Computed values

According to LAK on r2SCAN geometries, an In atom (bonded to 5 O; to 6 O without the defect; 3.99 Å from the defect) at interstitial H (charge -1; as a hydroxyl; nearest metals Ga at 2.6 Å, In at 2.6 Å, In at 2.6 Å, Ga at 3.1 Å and In at 3.2 Å) in non-crystalline In-Ga oxide of metal composition In:Ga = 1:1 (remark: such values missed their lab check, which had only other elements; a learned potential made the glass; it may ionize in a larger cell; metals trap two of the electrons, and in HSE06 such forms are almost never as stable as charge +1; includes a lasting rearrangement of the glass) has a nuclear quadrupole interaction constant C_Q(¹¹⁵In) of 288 MHz.
At the rev-vdW-DF2 level, an ordered monolayer of the carboxylic acid C9H18O2 (R-COOH → RCOO* + ½ H2, R = octyl) on bare Cu(110) (4.46 molecules per nm², 2 per cell) (remark: not checked against measurements; a thicker slab binds a little more weakly) shows a per-molecule reaction energy ΔE_r (from the uncoated surface and gaseous reactant, ΔE_r < 0 favorable) of -1.75 eV and a ΔE_rxn per unit area (vs uncoated surface + gas, negative if exothermic) of -7.8 eV/nm².
According to r2SCAN on r2SCAN+rVV10 geometries, a surface Hf atom (bonded to 6 O, and to N of the adsorbate; 1.0 Å below the adsorbate-free surface's top heavy atom) beside reacted ZrCp(NMe2)3 (turned into C11H24N3Zr (with H from the slab, on Hf and O)) on HfO2(001) (monoclinic, hydroxylated, bridging OH at 7.6 nm⁻²) (adsorbate coverage of 0.95 per nm²) (remark: other products may be lower) has a net Bader charge of the hafnium atom in the ground state of 2.65 e and a final-state Bader charge of Hf, including the core-hole charge of 2.77 e.
At the RPBE level, B diffusion along the Σ3 (112)[1-10] symmetric tilt grain boundary in fcc Ir (remark: the same calculation in r2SCAN missed its lab check) shows a B interstitial migration barrier along [1-10] of 1.02 eV and a B interstitial migration barrier along [11-1] of 3.35 eV.
At the rev-vdW-DF2 on r2SCAN+rVV10 geometries level, one N2 molecule in vitreous SnO2 (at the minimum-energy site of one simulation cell, centre 1.36 Å from the closest atom of the guest-free glass, closest contact N···O = 2.38 Å) (remark: not checked against measurements; a learned potential made the glass; bonds of the glass change; for the intact gas, which may also react with the glass) shows a ΔE_sol (free gas → dissolved state, negative if exothermic) of 1.99 eV.
At the r2SCAN+rVV10 level, the reaction O-H* + MoO2Cl2 → O-MoO2Cl* + HCl (first ligand exchange) on hydroxylated wurtzite ZnO(10-10), with 3.0 terminal OH, 3.0 bridging OH and 3.0 H2O per nm² (1.34 nm² surface cell) (remark: other bonds change too) shows a calculated HOMO–LUMO gap of the thin slab after reaction (including surface states, any gaseous by-product removed) of 1.79 eV.
At the DD-r2SCAN level, a C-for-Al substitution in 2H-AlN (total magnetic moment 1 μB for q = +2 and 0 μB for q = +1) (remark: one vibration describes it poorly; such values missed their lab check) shows an effective harmonic phonon energy of the q = +2 potential energy curve in the +2/+1 configuration coordinate diagram of 53 meV, a Huang–Rhys factor S for relaxation in charge state +1 from the geometry of charge state +2 of 17, an effective harmonic phonon energy of the q = +1 potential energy curve in the +2/+1 configuration coordinate diagram of 76 meV and a PL FWHM (0 K, electron capture, initial charge +2) of 0.41 eV.
At the r2SCAN+rVV10//rev-vdW-DF2 level, AlCl3 on the Al-terminated RuAl(100) surface with a precoverage of 2.5 EtCp per nm² (1.61 nm² surface supercell) (remark: the same calculation in rev-vdW-DF2 missed its lab check on clean surfaces; the search may have missed a lower arrangement of the layer) shows an adsorption energy ΔE_ads (exothermic negative) of -2.01 eV.